According to r2SCAN, HfZrC (31-1) (space group C2/m) has an electron work function of 3.62 eV.
At the r2SCAN level, Sr2CaTi3Pd6Sb6 (space group P3m1) (remark: without scattering by electrons) shows a lattice thermal conductivity κ_a at 300 K from r2SCAN BTE calculations of 3.98 W/(m·K), a lattice thermal cond. κ_latt ∥ b (T = 300 K, r2SCAN, Boltzmann eq.) of 3.98 W/(m·K), a lattice thermal conductivity along the c axis at 300 K (BTE, r2SCAN) of 1.56 W/(m·K), an isotope-pure κ_ph at T = 300 K, averaged over directions (BTE, r2SCAN) of 3.21 W/(m·K) and a highest principal lattice thermal conductivity (LTC) at 300 K from an r2SCAN phonon BTE calculation of 3.98 W/(m·K).
At the r²SCAN, for the best-conducting or the mean polarisation level, LuSe2 (space group P2_1/c) shows an interband onset energy (interband ε₂ = 1, best-conducting or average polarisation) of 0.73 eV.
At the r²SCAN with the gap of HSE06, with independent particles level, GaSnNbO6 (space group Pna2_1) shows an optical constant k of the film at 193 nm of 1.09 and a film RI at 193 nm of 2.48.
According to HSE06, cubic perovskite CsMgF3 has a net magnetization of 0.00 Bohr magnetons per atom.
At the r2SCAN level, Pb3Cd2O8 (10-10) (space group P6_3mc) shows a specific surface energy of 0.97 J/m^2.
At the r2SCAN level, W2MoB6 (100) (space group Cmcm) shows a specific surface energy of 3.44 J/m^2.
According to r2SCAN, La4ThPo5 (001) (space group I4/m) has a specific surface energy of 0.43 J/m^2.
At the r2SCAN level, CuB6Se2 (space group C2/c) shows a bulk modulus B of 83 GPa.
According to r2SCAN, NiPt2In6 (space group I4/mmm) has a calculated energy band gap of 0.00 eV.
According to HSE06 with spin-orbit coupling, ordered Hf0.75Zr0.25O2 (space group I-42m) has a ΔE_g (smallest vertical gap minus band gap, HSE06 with SOC) of 0.04 eV and a SOC-induced band gap narrowing (HSE06) of 0.00 eV.
According to r²SCAN, with independent particles, DyLu3Hg4 (space group Im-3m) has an optical constant k of the film at 193 nm of 1.93, a film RI at 193 nm of 1.42 and a film thickness required to reach an optical density of 3 at 193 nm of 57 nm.
At the Meep, on r²SCAN level, TaWCuAl5 (space group Pmm2) shows a polarization extinction ratio (PER) of the wire grid at 365 nm of 48.3 dB and an optical transmission through the wire-grid polarizer (WGP) at 365 nm of 60 %.
According to r²SCAN+rVV10, LiBiO2 (space group P2_1/c) has a ΔE_f of -1.63 eV/atom.
According to HSE06, Mg4Sn3GeN8 (space group Pm) has a calculated energy band gap of 2.44 eV.
According to r²SCAN+rVV10, Mg2PdAgGeSb (space group P2_1/m) has a volume per atom of 19.3 Å³/atom.